Simulation summary

According to DFT-PBE, WCo2Al [Fm-3m] (spins alternating (111) planes) has a net magnetic moment μ of 0.00 μB/atom.
According to SCAN, Li$_{3}$Os$_{3}$PdO$_{8}$ [No. 166] has a net magnetic moment μ of 0.20 μB/atom.